Calculated properties

the reaction AlH(N(CH3)3)* → AlH* + N(CH3)3* on Al-terminated γ-TiAl(110) was studied in harmonic transition-state theory on RPBE//rev-vdW-DF2, where its log10 of the forward rate coefficient in s⁻¹ at 200 °C equals 10.8, its log10 of the forward rate coefficient in s⁻¹ at 300 °C equals 11.3, its log10 of the forward rate coefficient in s⁻¹ at 400 °C equals 11.6 and its base-10 logarithm of the per-site reverse rate constant in s⁻¹ at 300 °C and unit coverages equals 8.7.